rev-vdW-DF2 predicts that H(ads) on Mo(321) precovered with C5H5 at 2.4 groups/nm² (simulation cell of 1.67 nm² in the surface plane) (remark: the layer has a lower arrangement that the search missed) has a closest H(ads)–Mo(surf) contact of 1.94 angstrom.